Computed values

Q: What does r²SCAN+rVV10 give for a Hf atom (bonded to 4 N, and to 2 O of the surface) of intact adsorbed Hf(NMe2)4 on hydroxylated (001) face of anatase-phase TiO2 bearing 4.7 terminal OH groups per square nanometer (coverage 0.78 per nm²) (remark: the real surface's full reconstruction is left out; at best metastable, as a reacted form is lower)?
A: The minimum bond distance r_min(Hf–N) is 2.05 Å, the max. Hf-N bond distance is 2.36 Å, the d_min(Hf_ads–O_surf) is 2.22 Å, the Hf-O bond length to surface (max) is 2.26 Å and the vertical position with respect to the top non-H surface atom prior to adsorption is 0.6 Å.

Task: estimate the r²SCAN+rVV10 result for a Hf atom (bonded to 3 N and C, and to 2 O of the surface) of intact adsorbed HfCp(NMe2)3 on hydroxylated wurtzite ZnO(0001), with 5.6 bridging OH per nm² (coverage 0.92 per nm²) (remark: the slab has an unscreened polarization field; partly dissociated, with a bond stretched by over 18%; a bond of the surface opens).
Answer: minimum bond distance r_min(Hf–N) 2.07 Å, max. Hf-N bond distance 2.31 Å, d_Hf-C 2.46 Å, d_min(Hf_ads–O_surf) 2.17 Å, Hf-O bond length to surface (max) 2.19 Å and vertical position with respect to the top non-H surface atom prior to adsorption 1.9 Å